According to optB88-vdW//rev-vdW-DF2, H$_{2}$_ad → 2 H_ad on Ru(0001) with a preadsorbed O layer of 11.8 atoms nm⁻² (surface cell area 1.02 nm²) (remark: the same calculation in rev-vdW-DF2 missed its lab check on clean surfaces' barriers; it binds differently on the clean surface) has an E$_{TS}$(covered) − E$_{TS}$(clean), both relative to the gas phase of 0.69 eV.
At the RPBE ΔSCF on r²SCAN+rVV10 geometries level, an N atom (in C12H29N3Ta; bonded to 2 C and Ta) of reacted Ta(NtBu)(NEt2)3 (split into C12H29N3Ta (on Si and Ti) and C4H10N (on Si and Ti)) on clean (001) face of TiSi$_{2}$ in the C54 structure (surface coverage 0.64 nm⁻²) (remark: not checked against measurements; the thin slab distorts; the surface is metastable, as it has a lower form; other products may be lower) shows a core-level N 1s binding-energy shift (relative to N bonded to 2 C and Ta in gaseous Ta(NtBu)(NEt2)3, after adding the adsorbate-free surface's work function) of -0.99 eV.
According to r²SCAN ΔSCF on r²SCAN+rVV10 geometries, an O atom (in a molecule with no bond to the surface; bonded to H and C; accepting an H bond from O, donating an H bond to O) of intact adsorbed hexafluoroacetylacetone (enol) on hydroxylated α-Al2O3(0001), with 15.3 bridging OH per nm² (coverage 0.73 per nm²) (remark: its lab check passed, but had no case like this; at best metastable, as a reacted form is lower) has an initial-state O 1s chemical shift referenced to the substrate signal of 4.62 eV.
At the DD-RSH-CAM level, W on B's site in zinc-blende BP (space group F-43m) shows a q$_{max}$ (stable charge states) of 1 e and a minimum stable charge q$_{min}$ of -1 e.
At the r²SCAN+rVV10 level, m-phase HfO$_{2}$ (P21/c) with a titanium content of 6.25% of all cations (coherent with the (001) plane of the polar phase at -3% biaxial strain, in its own most stable orientation, one SQS supercell (Hf$_{30}$Ti$_{2}$O$_{64}$)) shows a mean Z* of Ti of 5.15 e, a mean Z* of Hf of 5.18 e and a mean Z* of O of -2.59 e.
At the HSE06 on r²SCAN geometries level, an O atom (bonded to 2 In and 1 Ga; 3.25 Å from the defect) at an O vacancy holding one H (charge +1; as H on metal; the missing O was bonded to 2 In and 1 Zn; nearest metals Zn at 1.8 Å, In at 2.1 Å, In at 2.1 Å, Ga at 3.3 Å and Zn at 3.5 Å) in melt-quenched amorphous InGaZnO$_{4}$ (quench rate 3 K/ps) (remark: such values missed their lab check; a learned potential made the glass) shows an oxygen-17 quadrupolar coupling C_Q of 5.89 MHz.
At the PBEsol on HSE06 geometries level, the (Va$_{Si}$ + Te$_{Si}$) complex in diamond cubic silicon (space group Fd$\bar{3}$m) (charge +1, spin 1/2, about Cs symmetry, nucleus: Si with 4 Si at 2.34 to 2.38 Å, 5.94 Å from the atom with the most spin, mean of 2 alike) (remark: the isotropic part lacks core polarization) shows a ²⁹Si isotropic hf coupling (A$_{xx}$ + A$_{yy}$ + A$_{zz}$)/3 of -12.5 MHz and a b(²⁹Si) (A∥ = a + 2b) of -3.29 MHz.
At the HSE06 ΔSCF on r²SCAN+rVV10 geometries level, a C atom (in a molecule with no bond to the surface; bonded to 2 H, C and Si) of intact adsorbed Si(nPr)Cl3 on OH-terminated amorphous SiO$_{2}$ (4.1 OH nm⁻²) (surface coverage 0.69 nm⁻²) (remark: its lab check passed, but had no case like this; one small patch, and a learned potential made the glass; the surface is metastable, as it has a lower form) shows a C 1s core-electron binding energy (CEBE) from the adsorbate-free substrate's vacuum level on a scale anchored to one measured line of 289.88 eV.
At the detailed balance with unit sticking on RPBE//rev-vdW-DF2 level, CH$_{3}$CHCHC(CH$_{3}$)O on Mo(110) (remark: the same calculation in rev-vdW-DF2 missed its lab check on binding energies) shows a lg(k$_{des}$/s⁻¹) at T = 200 °C of 5.7, a lg(k$_{des}$/s⁻¹) at T = 300 °C of 8.1 and a lg(k$_{des}$/s⁻¹) at T = 400 °C of 9.8.
At the RPBE//r²SCAN+rVV10 level, the removal of one surface atom as CuBr(g) on initially bare Cu(111), after adsorbing 9.1 Br per nm² (0.66 nm² cell) (remark: not checked against measurements; a rebuilt layer, which a real surface needn't reach; an upper bound) shows an E$_{removal}$ (easiest site found, any ligands from the surface) of 0.77 eV.
According to optB86b-vdW, a two-quintuple-layer α-In$_{2}$Se$_{3}$ slab (tetrahedral sides adjoining the van der Waals gap) during interlayer slip from AcBbA-BcCaB to AcBbA-CaAbC (ε$_{biaxial}$ = -2%, registry given bottom first, anions in caps) (remark: the same calculation in r2SCAN+rVV10 missed its lab check; a layer's own planes slip at some shifts, so it may keep its form only by symmetry; sensitive to the choice of valence shells) has a shear DW width (FK model) of 3.56 nm.
According to r²SCAN+rVV10, a free-standing (001) film of 4 cation layers cut from monoclinic (P21/c) HfO2 (with 2 H2O taken up on each face per 26 Å² cell) (remark: not checked against measurements) has a layer-resolved ECoN averaged over both slab faces, cation layer 1 from the surface of 6.7 and a layer-resolved ECoN averaged over both slab faces, cation layer 2 from the surface of 6.7.
At the PBEsol on r²SCAN+rVV10 geometries level, a freestanding (001)-oriented monoclinic ZrO$_{2}$ (P21/c) thin film with a thickness of 6 cation layers (1 H$_{2}$O adsorbed on each surface per 27 Å² cell) (remark: not checked against measurements) shows a total energy referenced to the bulk monoclinic (P21/c) crystal and isolated H$_{2}$O molecules at T = 0 K of 105.7 meV per cation.
According to r²SCAN+rVV10, the reaction Si-O + H2 → Si-H + H-O of one molecule with one Si-O bond in methylated silica glass (SiCOH) with three Si atoms for every two methyl groups (simulation cell Si$_{27}$C$_{18}$O$_{45}$H$_{54}$) (local environment of one bond selected as typical: 1.64 Å long, 3 O and 1 C on the attacked Si, 2 Si on the outgoing O, whose other bond lies at 138° to it, in the pre-reaction complex) (remark: the glass is a bond-switching model) has a r(Si_attacked–O_leaving) of 1.64 Å, a distance between the attacked Si and the attacking H of the molecule of 3.72 Å, a H(attacking)–H(transferred) distance of 0.74 Å and a distance between the leaving O and the transferred H of 3.22 Å.
According to PBE0-D3(BJ)//ωB97X-D3(BJ), the gas-phase dissociative ionization e⁻ + GeMe2(iPr) → GeMe(iPr)⁺ + CH3 + 2 e⁻ (remark: not checked against measurements) has a thermochemical onset at 0 K of 9.55 eV.
At the rev-vdW-DF2 with HSE06 band edges level, Ba on Ga's site in zinc-blende GaAs (space group F-43m) (with the pure elements as reservoirs) (remark: not converged with the cell's size; not checked against measurements) shows a defect formation energy at mid-gap of 1.37 eV and a most stable charge state with the Fermi level at midgap of -1 e.